[HSE06 (relaxed in HSE06)] O_i in a-In-Ga-Zn-O (In:Ga:Zn = 3:1:2), at a site where it rests at charge 0 as a peroxide ion, with O bonded to Zn at 2.02 Å, and O bonded to Zn at 1.93 Å, Ga at 1.98 Å, In at 2.39 Å, Fermi level at the conduction band minimum, against ½O2 (remark: a learned potential made the glass; not checked against measurements, and a related check on crystals missed; one site in one model): formation energy of the defect in the 0 charge state = 1.39 eV, formation energy of the defect in the -1 charge state = 0.67 eV, formation energy of the defect in the -2 charge state = -0.31 eV
[r²SCAN+rVV10//rev-vdW-DF2] CH3C(CH)CH2 adsorbed on the Al/Ni termination of NiAl(110) (remark: the same calculation in rev-vdW-DF2 missed its lab check): ΔE_form (ref. CH4(g) and H2(g)) = 4.05 eV